First-principles data

Calculations on BaMg2Bi2 in P-3m1 with GW (G₀W₀@LDA) yield a computed band gap of 0.9 eV.
With DFT-LDA, we obtain for SnSb2Te4 in R-3m (+1.6% biaxial strain in the (0001) plane) a computed band gap of 0.0 eV.
With DFT-LDA, we obtain for Ta2WMoS8 in Pmm2 a computed band gap of 0.0 eV.
Calculations on Cd2Zn2Se3Te in Pmm2 (+1.2% shear strain between [001] and [010]) with HSE06@PBE yield a computed band gap of 1.1 eV.
With HSE06@PBE, we obtain for InGaSe2 in P3m1 (+3% uniaxial strain along [11-20], other dimensions held) a computed band gap of 0.7 eV.
Calculations on alpha-NaAlO2 (-1.2% biaxial strain in the (0001) plane) with HSE06@PBE yield a computed band gap of 6.6 eV.
Calculations on Ag2YTe2F in Cmmm with r²SCAN yield a computed band gap of 0.0 eV.
With GGA-PBE, we obtain for SnSiGe2 in R-3m (+0.75% biaxial strain in the (0001) plane) a computed band gap of 0.0 eV.